DFT results

Formula  Functional  Remark  Γ_hop per path in the easiest direction at 25 °C [s⁻¹]  Γ_hop per path in the easiest direction at 100 °C [s⁻¹]  Γ_hop per path in the easiest direction at 250 °C [s⁻¹]  Γ_hop per path in the easiest direction at 400 °C [s⁻¹]
single lead adatom on the clean (001) face of tetragonal W2N isostructural with β-Mo2N  transition-state theory on rev-vdW-DF2  the same calculation in r2SCAN+rVV10 missed its lab check on barriers; the surface is metastable, as it has a lower form  7.6e-05  0.16  940  120000
single Co adatom on Ru(0001) with 0.25 ML Ag substituted into the top layer  transition-state theory on PBEsol  not checked against measurements; the added element's arrangement is assumed  1.2e-08  0.00016  8.5  3500
a single Ni adatom on Mo(100)  transition-state theory on r²SCAN+rVV10 with PBEsol's prefactor  this method missed its lab check on barriers; the slab's magnetism may be an artefact  2.2e-07  0.0016  41  11000
single Co atom adsorbed on the Pt(111) surface at 1/4 ML N coverage  transition-state theory on PBEsol  not checked against measurements; the added element's arrangement is assumed; the prefactor is assumed, and may be tenfold off  920000  2.7e+07  1.4e+09  1.3e+10